With r²SCAN, we obtain for ScWC2 [P6_3/mmc] a net magnetization of 0.0 μB per atom.

With r²SCAN, we obtain for Cs2Rh2Cu4As5 [I4/mmm] a volume per atom of 22 Å³/atom.